Computed values

Formula & Symmetry & Method & V/N [Å^3/atom] \\
\hline
Mo$_{3}$V$_{4}$Zr & P4/mmm & PET-OMat-S (machine-learned potential) & 15.3 \\
Hf$_{2}$PtW & Fm$\bar{3}$m & PBEsol & 17.5 \\
ordered In$_{0.75}$Al$_{0.25}$P$_{0.5}$As$_{0.5}$ & Amm2 & optPBE-vdW & 26.7 \\
AgK$_{5}$O$_{2}$Te & P4/mmm & HSE06 & 30.3 \\